DFT results

We ran r²SCAN on W migration along the Σ9 (114)[1-10] symmetric tilt GB of bcc Mo (remark: this method missed its lab check) and found that its E_segr vs the solute in its ground-state site in bulk Mo (<0 = bound) is 0.00 eV.